β-Rh2O3 / r²SCAN / stiffness coefficient c44 98.0 GPa / stiffness coefficient c55 105 GPa / stiffness coefficient c66 158 GPa
Sr3Nb4O12 in Im-3 / r²SCAN / reflectance (λ = 450 nm) 7 % / reflectance (λ = 550 nm) 2 % / reflectance (λ = 633 nm) 1 % / reflectance (λ = 650 nm) 5 %
Sn2WF8 in C2/m / r²SCAN+U+rVV10 / hole effective mass parallel to the layers 5.2 m0 / density of states effective mass of holes 4.0 m0 / valence band effective density of states N_v at room temperature 2e+20 per cm³ / valence-band separation E_v1 − E_v2 within the VBM spin channel 0.07 eV / energy offset to the valence-band maximum of the other spin channel 0.75 eV
LuBiV2O8 in I-4m2 / r²SCAN / valence-band separation E_v1 − E_v2 0.70 eV
Rb2MnI4 in P21/m / r²SCAN+U+rVV10 / average Bader volume of Rb 30.6 Å^3 / average Bader volume of Mn 16.1 Å^3 / average Bader volume of I 56.5 Å^3
CrCoAs2 in P-3m1 / r²SCAN / interband imaginary permittivity ε″ at 3 eV 11 / interband imaginary permittivity ε″ at 5 eV 12
Sr2OIBr in C2/m / r²SCAN+rVV10 shifted to the HSE06 gap / energy at which direct absorption first reaches 1 per micrometre 4.99 eV / theoretical onset–gap separation (E_onset − E_gap) 0.18 eV / energy at which direct absorption first reaches 10 per micrometre 5.74 eV / direct absorption coefficient at 589 nm 0.00 per μm / ideal solar cell efficiency for a 0.5 μm thick absorber with direct absorption only 0.0 %
LiPb2B5O10 in P21/m / r²SCAN shifted to the HSE06 gap + SOC / index of refraction at 589 nm for light polarized 43° from the c-axis 1.87 / refractive index at 589 nm for light polarized at 25° to a 1.88 / refractive index at 589 nm for light polarized along b 1.91
CrHfSe4 in C2/m / r²SCAN+rVV10 / theoretical band gap including spin-orbit coupling 0.00 eV
Tb2RuGe2 in C2/m / r²SCAN / enthalpy of formation -0.88 eV atom⁻¹
C4H12O3P2 in C2/c / r²SCAN+rVV10 / valence-band separation E_v1 − E_v2 0.00 eV
Sr2In7Sn in P-4m2 / r²SCAN / Fermi-level DOS projected onto Sr 4d orbitals (per eV per Sr atom) 0.16 / Fermi-level DOS projected onto In 5s orbitals (per eV per In atom) 0.055 / Fermi-level DOS projected onto In 5p orbitals (per eV per In atom) 0.19 / Fermi-level DOS projected onto Sn 5s orbitals (per eV per Sn atom) 0.097 / Fermi-level DOS projected onto Sn 5p orbitals (per eV per Sn atom) 0.24